Calculated properties

crystal, symmetry, functional, calculated direct gap Eg^dir [eV]
Cs2NiI2Br4, "I4/mmm, #139", DFT-HSE06, 1.48
tetragonal LaOF, "P4/nmm, #129", DFT-HSE06, 6.41